DFT results

Crystal	Space group	Case	Method	Nearest-neighbour distance d$_{NN}$ of Sr (neighbour: Ge), charge 0 [angstrom]	Δr(Sr) from the lattice site, q = 0 [angstrom]	Nearest-neighbour distance d$_{NN}$ of Sr (neighbour: Ge), charge -1 [angstrom]	Δr(Sr) from the lattice site, q = -1 [angstrom]	Nearest-neighbour distance d$_{NN}$ of Sr (neighbour: Ge), charge -2 [angstrom]	Δr(Sr) from the lattice site, q = -2 [angstrom]
diamond-cubic Ge	Fd-3m	Sr on Ge's site	HSE06 hybrid DFT	2.81	1.36	2.82	1.32	2.86	1.27